Computed values

Within r2SCAN, Lu3Mn3Ga2Si (space group P-62m) is found to have an average net Bader charge per Lu atom of 1.51 e, an average net Bader charge per Mn atom of 0.08 e, an average net Bader charge per Ga atom of -1.63 e and an average net Bader charge per Si atom of -1.52 e.

Within r2SCAN+rVV10, K₂BaHgBi₂ (space group Pmc2₁) is found to have an average net Bader charge per K atom of 0.72 e, an average net Bader charge per Ba atom of 1.27 e, an average net Bader charge per Hg atom of -0.38 e and an average net Bader charge per Bi atom of -1.17 e.

Within r2SCAN, Ag₂GeS₃ (space group Cc) is found to have an average net Bader charge per Ag atom of 0.46 e, an average net Bader charge per Ge atom of 1.39 e and an average net Bader charge per S atom of -0.77 e.

Within r2SCAN, Gd₂Mo₂C₃ (space group C2/m) is found to have an average net Bader charge per Gd atom of 1.57 e, an average net Bader charge per Mo atom of 0.91 e and an average net Bader charge per C atom of -1.65 e.

Within r2SCAN+rVV10, IrS2 (space group P-1) is found to have an average net Bader charge per Ir atom of 0.62 e and an average net Bader charge per S atom of -0.31 e.

NbFeRuPt (space group Pmmm) was studied in r2SCAN, where its average net Bader charge per Nb atom equals 1.38 e, its average net Bader charge per Fe atom equals 0.39 e, its average net Bader charge per Ru atom equals -0.54 e and its average net Bader charge per Pt atom equals -1.23 e.

Within r2SCAN, SrBiO2(NO3) (space group Cm) is found to have an average net Bader charge per Sr atom of 1.67 e, an average net Bader charge per Bi atom of 1.84 e, an average net Bader charge per N atom of 0.89 e and an average net Bader charge per O atom of -0.88 e.

Cs₂EuSnCl₆ (space group Fm3̄m) was studied in r2SCAN+rVV10, where its average net Bader charge per Cs atom equals 0.90 e, its average net Bader charge per Eu atom equals 1.57 e, its average net Bader charge per Sn atom equals 1.35 e and its average net Bader charge per Cl atom equals -0.79 e.